First-principles data

Al1 N1 Ti2 (space group No. 194), Mn_N defect; r²SCAN (remark: not checked against measurements); solution energy of Mn relative to bulk Mn and N2 8.49 eV